Simulation summary

## a free-standing (101) film of 3 cation layers cut from monoclinic (P21/c) ZrO2, bare
r2SCAN+rVV10 results
remark: not checked against measurements; it may have no barrier to the lower form; only metastable
σ_surf along the 5.23 Å cell vector (tension-positive convention): -0.69 N/m
τ⊥ (surface stress normal to the 5.23 Å cell edge, tension positive): 2.01 N/m
absolute value of the shear surface stress τxy with x parallel to the 5.23 Å lattice vector: 0.53 N/m